Q: What does PET-OMat-S (machine-learned potential) give for BeCN2 (space group I-4m2) (+1% uniaxial strain along [001])?
A: The lowest zone-center optical phonon frequency (negative if imaginary) is 354.3 cm-1, the average lattice thermal conductivity at room temperature is 54.35 W/m-K, the κ_L perpendicular to c at room temperature is 58.25 W/m-K, the c-axis lattice thermal conductivity at room temperature is 46.56 W/m-K and the lattice thermal conductivity (κ_xx + κ_yy + κ_zz)/3 at room temperature with one isotope per element is 54.48 W/m-K.